Computed values

transition state of the gas-phase silylation Rh(acac)(cod) + SiH2Cl2 → Rh(SiHCl2)(cod) + Hacac, singlet path, step 1 of 2; Hacac: acetylacetone (enol), acac: acetylacetonate, cod: 1,5-cyclooctadiene; ωB97X-D3(BJ); Rh-O internuclear distance for the bond broken in going from reactants to products: 2.04 Å; rhodium-oxygen bond order from Mayer analysis for the bond that the reaction breaks: 0.73; H-Si internuclear distance for the bond broken in going from reactants to products: 1.51 Å; hydrogen-silicon bond order from Mayer analysis for the bond that the reaction breaks: 0.74; r_Rh–Si (bond formed during the reaction): 2.68 Å; Rh-Si Mayer bond order (bond formed by the reaction): 0.33